Q: What does LAK on r2SCAN geometries give for an O atom (neighbours Zn at 1.92 Å (which has 4 O), Ga at 1.94 Å (4 O), Zn at 1.96 Å (4 O); 2.64 Å from the defect) at an O vacancy holding one H (charge -1; as H on metal; the missing O was bonded to 2 Ga and 1 Zn; nearest metals Ga at 1.9 Å, Zn at 2.1 Å, Ga at 2.7 Å, Ga at 3.1 Å and Zn at 3.4 Å) in amorphous InGaZnO4 (remark: such values missed their lab check; a learned potential made the glass; it may ionize in a larger cell; metals trap two of the electrons, and in HSE06 such forms are almost never as stable as charge +1; the sign means little, as η is near 1)?
A: The ¹⁷O C_Q is -3.16 MHz and the EFG tensor asymmetry is 0.95.

Q: What does transition-state theory on rev-vdW-DF2//r2SCAN+rVV10 give for the reaction O-H* + Hf(NMe2)4 → O-Hf(NMe2)3* + HNMe2 (Hf(NMe2)4 = tetrakis(dimethylamido)hafnium) at a full inhibitor layer of butanethiol (bound by BuSH → C4H9S* + H*; 0.7 per nm²) on dried amorphous SiO2 with 1.4 × 10¹⁴ free OH/cm² and strained, exposed surface Si (1.45 nm² surface unit cell, gas-phase pressure of 10 Pa) (remark: not checked against measurements; from a constrained structure, not a true saddle; one patch of a glass that a learned potential made; the slab has a lower form; with estimated vibrations)?
A: The log10 of the net rate per site in s⁻¹ at 150 °C, ignoring competing reactions is 1.4, the log10 of the net rate per site in s⁻¹ at 250 °C, ignoring competing reactions is -0.2 and the log10 of the net rate per site in s⁻¹ at 350 °C, ignoring competing reactions is -1.3.

Task: estimate the r2SCAN+rVV10 result for an F atom (bonded to C; F-C 1.34 Å; one of 3 alike) of intact adsorbed hexafluoroacetylacetone (enol) on uncovered (0001) face of ruthenium (coverage 0.99 × 10¹⁴ cm⁻²).
Answer: height along the surface normal, measured from the adsorbate-free slab's topmost heavy atom 2.8 angstrom

Q: What does r2SCAN on HSE06 geometries give for Al on Si's site next to C on N's site in beta-Si3N4 in P63/m (charge +1, spin 1/2, on the N site with 3 Si at a mean 1.73 Å, about C1 symmetry, nucleus: N with 2 Si at 1.71 Å and 1 Al at 1.79 Å, 3.07 Å from the atom with the most spin) (remark: in a test radical the isotropic part was over 25% off the all-electron value)?
A: The ¹⁴N Fermi contact hyperfine constant is 10.6 MHz and the b(¹⁴N) in A∥ = a + 2b is 3.20 MHz.

Task: estimate the PBEsol result for t-phase HfO2 (space group P42/nmc) (in-plane lattice fixed to the polar phase's (001) plane at -2% biaxial strain, most stable orientation of this phase) (remark: not checked against measurements).
Answer: shortest pseudocubic lattice parameter 4.917 angstrom, intermediate pseudocubic lattice parameter 5.124 angstrom and largest of the three pseudocubic cell lengths 5.188 angstrom

Q: What does RPBE-D3//r2SCAN+rVV10 give for atomic Cl adsorbed on GaN(0001), with H on three in four of the top Ga atoms (coverage 0.95 per nm²) (remark: not checked against measurements; a self-trapped state could be lower; the gap nearly closes, so it's sensitive to the cell and method; the slab has an unscreened polarization field; at best metastable, as a reacted form is lower in r2SCAN+rVV10)?
A: The electronic adsorption energy ΔE_ads, exothermic negative is -1.97 eV and the adsorption energy relative to ½ Cl2 is -0.68 eV.

Q: What does RPBE ΔSCF on r2SCAN+rVV10 geometries give for a surface O atom (bonded to 3 Mo, and to S of the adsorbate; 0.2 Å above the adsorbate-free surface's top heavy atom) beside reacted SF6 (split into F3S (on O) and 3 × F (on Mo)) on Mo(110)-(2×1) with 0.5 ML of O in threefold hollow sites (coverage 0.89 × 10¹⁴ cm⁻²) (remark: its lab check passed, but had no case like this; other products may be lower)?
A: The O 1s binding energy (referenced to the Fermi level, calibrated to one measured line) is 531.21 eV.

Q: What does transition-state theory on RPBE//r2SCAN+rVV10 give for the etch step *NH + HF(g) → F (on 1 Al) + *NH-H (HF splitting its H-F bond) on AlN(10-10) with all outermost Al and N atoms singly capped by F and H respectively (simulation cell of 0.93 nm²) (remark: not checked against measurements)?
A: The log10 of the reaction rate per free site in s⁻¹ from the gas phase at 1 Torr and 25 °C is -27.2, the log10 of the reaction rate per free site in s⁻¹ from the gas phase at 1 Torr and 250 °C is -14.6, the log10 of the reaction rate per free site in s⁻¹ from the gas phase at 1 Torr and 600 °C is -7.8 and the log10 k (k in s⁻¹, reaction from the adsorbed state, 25 °C) is -19.3.

Q: What does r2SCAN give for an O atom (bonded to 2 In, 1 Ga and 1 Zn; 3.85 Å from the defect) at an O vacancy (charge 0; the missing O was bonded to 1 In, 1 Ga and 2 Zn; nearest metals Zn at 1.7 Å, In at 1.7 Å, Ga at 2.0 Å, Zn at 2.4 Å and Zn at 3.5 Å) in amorphous In-Ga-Zn oxide (In:Ga:Zn = 2:1:3) (remark: such values missed their lab check; a learned potential made the glass; it may ionize in a larger cell; includes a lasting rearrangement of the glass)?
A: The ¹⁷O C_Q is 0.51 MHz and the EFG tensor asymmetry is 0.37.

Q: What does PBEsol on r2SCAN+rVV10 geometries give for Al in place of Hf at the 180° domain wall on (010) in polar orthorhombic (Pca21) Hf0.5Zr0.5O2 (with the tetragonal pattern kept and the polar layers in register, cations ordered in planes that alternate along c, charge -1, defect at (0, 0, 0) of the non-polar parent's cell, one defect per 53 Å² of wall) (remark: not checked against measurements; uncorrected for its images' field, which can attract the wall)?
A: The defect energy offset between the two domains, magnitude is 0.000 eV.

Task: estimate the LAK on r2SCAN geometries result for an O atom (bonded to 3 In and 1 Zn; 2.77 Å from the defect) at an O vacancy holding two H (charge 0; as two H on metals; the missing O was bonded to 2 In and 1 Zn; nearest metals Zn at 1.9 Å, In at 2.0 Å, In at 2.1 Å, In at 3.1 Å and In at 3.4 Å) in a-InZnO (In:Zn = 1:1) (remark: such values missed their lab check; a learned potential made the glass; includes a lasting rearrangement of the glass).
Answer: ¹⁷O C_Q -1.99 MHz

Task: estimate the ωB97X-D3(BJ) result for gaseous NF2Br (name: bromodifluoroamine).
Answer: Hirshfeld charge of the nitrogen atom 0.06 e, partial charge per F atom (Hirshfeld) -0.05 e and Hirshfeld charge of the bromine atom 0.05 e

Q: What does ωB97M-V//r2SCAN+rVV10 give for SiH4 on Si(100)(2×1) with a single OH and a single H on each dimer, the OH groups aligned on one side of the row (adsorbed without dissociation, 0.85/nm²) (remark: not checked against measurements)?
A: The electronic adsorption energy ΔE_ads, exothermic negative is -0.32 eV.

Task: estimate the transition-state theory on optB88-vdW//r2SCAN+rVV10 (no better than guessing on published processes) result for the initial uptake of dicarbonyl(methylcyclopentadienyl)(nitrosyl)molybdenum after the inhibitor acetic acid (100 Pa; a full layer wherever it stays) on bare TiN(100) versus amorphous Al2O3 with 7.2 OH per nm² (precursor pressure at the surface 10 Pa) (remark: r2SCAN+rVV10 missed its lab check on sticking probabilities; first steps on ideal surfaces, not a film's selectivity; one patch of a glass that a learned potential made; the slab has a lower form; this approach missed its lab check on selectivity; uptake on Al2O3 is rough; uptake on TiN(100) is rough).
Answer: log₁₀ of the uptake-rate ratio of TiN(100) to Al2O3 at 150 °C -11.2, log₁₀ of the uptake-rate ratio of TiN(100) to Al2O3 at 250 °C -9.3 and log₁₀ of the uptake-rate ratio of TiN(100) to Al2O3 at 350 °C -8.0

Q: What does r2SCAN give for fcc Rh symmetric tilt Σ5 (310)/[001] GB with Ta solute (1 solute atom per 0.91 nm²) (remark: this method missed its lab check)?
A: The segregation energy at the preferred site with respect to the substitutional position in bulk Rh (negative = exothermic) is -0.23 eV.

Q: What does binary-encounter-Bethe (BEB) theory on Hartree-Fock orbitals with an ωB97M-V threshold give for gaseous MoO2(NEtMe) (name: (ethylmethylamido)dioxomolybdenum) (remark: not checked against measurements; Hartree-Fock's electronic state may differ from DFT's)?
A: The total electron-impact ionization cross section at 10 eV is 0.149 Å², the total electron-impact ionization cross section at 12 eV is 0.415 Å², the total electron-impact ionization cross section at 15 eV is 1.36 Å², the total electron-impact ionization cross section at 20 eV is 4.48 Å², the total electron-impact ionization cross section at 30 eV is 9.61 Å² and the total electron-impact ionization cross section at 50 eV is 14.3 Å².

Q: What does r2SCAN+rVV10 give for wurtzite AlN co-doped with Ca (8.33% of cation sites) and Si (8.33% of cation sites) (zero stress, one Al40Ca4Si4N48 special quasirandom structure (SQS))?
A: The density is 3.257 g/cm^3, the effective frequency of polar phonons polarized perpendicular to c is 635 1/cm and the effective polar phonon frequency along c is 578 1/cm.

Task: estimate the HSE06 on r2SCAN+rVV10 geometries result for Al-substituted rutile TiO2 (16-f.u. supercell, 2 Al_Ti, 1 oxygen vacancy) (lowest arrangement found, (001) film clamped to the lattice of RuO2, space group Fmm2) (remark: not checked against measurements; the rutile cell can't hold a distortion that may lower it).
Answer: calculated VBM–CBM gap 3.56 eV